Computed values

formula; system; method; remark; result
reaction HfOBr(g) + e⁻ → HfO⁺(g) + Br(g) + 2e⁻; -; ωB97M-V//ωB97X-D3(BJ); not checked against measurements; thermodynamic threshold energy at 0 K 11.41 eV
monoclinic ZrO2; complex of a C dopant on an O site and H at an interstitial site, charge 0, spin 1/2, on the O site with 3 Zr at a mean 2.09 Å, about C1 symmetry, nucleus: Zr with 6 O at 2.10 to 2.24 Å, 1 C at 2.21 Å and 1 H at 2.25 Å, 2.21 Å from the atom with the most spin; HSE06 hybrid DFT; "this charge is never the stable one; the isotropic part lacks core polarization"; ⁹¹Zr anisotropic hyperfine coupling constant b (A∥ = a + 2b) -4.39 MHz
diamond (C); substitutional Rh impurity, charge +1, no free-carrier scattering, 1e20 defects/cm³; r2SCAN + T-matrix and Boltzmann transport; this method missed its lab check on dopants that give free carriers; "lattice thermal conductivity κ_L at room temperature for a boundary mean free path of 20 nm 64.0 W/(m·K); lattice thermal conductivity κ_L at room temperature for a boundary mean free path of 100 nm 179 W/(m·K); lattice thermal conductivity κ_L at room temperature for a boundary mean free path of 1000 nm 349 W/(m·K)"
clean Mo(110) vs. a-Si3N4 bearing 4.3 NH2/nm² and 4.3 NH/nm²; "initial uptake of MoO2Cl2 after the inhibitor HCOOH (100 Pa; a layer with a one-molecule gap in each cell wherever it stays), precursor at 10 Pa"; transition-state theory on optB88-vdW//r2SCAN+rVV10 (no better than guessing on published processes); "r2SCAN+rVV10 missed its lab check on sticking probabilities; first steps on ideal surfaces, not a film's selectivity; one patch of a glass that a learned potential made; the limits are for a further step that takes 1 s or no time; the slab has a lower form; this approach missed its lab check on selectivity"; "lower bound on the uptake rate on Mo(110) relative to that on Si3N4 at 250 °C, as log10 -4.0; upper bound for the uptake rate on Mo(110) relative to that on Si3N4, as log10, at 250 °C 4.3"
chlorinated monoclinic HfO2(-111), with 2.3 terminal Cl and 6.9 bridging Cl per nm²; etch step *HfCl3 + HF(g) → *HfCl3-F + H (on 1 O) (HF splitting its H-F bond), 1.31 nm² cell; rev-vdW-DF2//r2SCAN+rVV10; "not checked against measurements; includes the strain of a crowded layer"; "pre-reaction adsorption energy, negative for a bound state -0.32 eV; energy of reaction, separated reactants to product 0.41 eV; E(lowest product found) − E(separated reactants) for the same dissociation (product bonding may differ from the equation) -0.28 eV"
oxygen interstitial (O_i) in amorphous Ga-Zn oxide with Ga:Zn = 2:1; at a site where it rests at charge 0 as a peroxide ion, with O bonded to Ga at 1.94 Å, Ga at 1.96 Å, and O bonded to Ga at 1.89 Å, Zn at 2.33 Å, Fermi level at the conduction band minimum, against ½O2; HISS; "a learned potential made the glass; not checked against measurements, and a related check on crystals missed; a single hole may be bound too weakly; one site in one model"; defect formation energy, q = -1 -1.21 eV
Al(CH3)2 on the (0001) surface of cobalt; -; rev-vdW-DF2; -; "adsorbate net charge from Bader charge analysis 0.64 e; ΔWF on adsorption, 0.85 nm² per adsorbate -0.50 eV; largest harmonic frequency of the adsorbed species 3024 cm-1"
ZnO (hexagonal, P63mc) with 2.78% Be occupancy on the Zn site (1.2×10²¹ cm⁻³); periodic array of neutral dopants, at the undoped r2SCAN lattice, no spin-orbit coupling; r2SCAN meta-GGA; not checked against measurements; "relative conduction band velocity at E_F assuming one electron per dopant (doped over undoped, with the dopant-array band-folding correction) 0.99; unfolded conduction-band spectral weight at the Fermi level expected for one electron per dopant 98 %; proportion of conduction-band wavefunction weight on Be sites at E_F assuming one electron per dopant 0.4 %; host CB weight on the substitution site before doping (at E_F for one electron per dopant) 1.2 %"
the aqueous conversion of [Ti(C6H11NO4)(OH)2] (distorted octahedral, singlet, ligand bound by 1 alcohol O, 1 alcohol OH, 1 amine N and 1 carboxyl O, protonated at coordinated alcohol O) to [Ti(C6H10NO4)(OH)] (trigonal bipyramidal, singlet, ligand bound by 2 alcohol O, 1 amine N and 1 carboxyl O); "balanced by liquid water; ligand, in any protonation state: bicinate"; r2SCAN-D4/SMD//B3LYP-D4 with no outer waters; not checked against measurements; standard Gibbs free energy change at 25 °C 4.5 kJ mol⁻¹
gaseous AlMe2(OtBu); name: (tert-butoxo)dimethylaluminium; ωB97M-V without VV10//ωB97X-D3(BJ); -; molecular dipole moment 0.88 D
a-InGaZnO4 obtained at a quenching rate of 3 K ps⁻¹; "O atom (bonded to 3 Ga; 3.53 Å from the defect) at interstitial H (charge -1; as a hydroxyl; nearest metals Zn at 2.4 Å, Ga at 2.5 Å, In at 2.6 Å, In at 2.7 Å and Zn at 3.0 Å)"; LAK on r2SCAN geometries; "such values missed their lab check; a learned potential made the glass; it may ionize in a larger cell; metals trap two of the electrons, and in HSE06 such forms are almost never as stable as charge +1; includes a lasting rearrangement of the glass"; nuclear quadrupole coupling constant C_Q of ¹⁷O 4.12 MHz
gas-phase dissociative electron attachment e⁻ + Hf(OEt) → Hf + OEt⁻; -; r2SCAN-D4//ωB97X-D3(BJ); "not checked against measurements; an atom's spin-orbit lowering may be too small"; thermodynamic threshold energy at 0 K 3.61 eV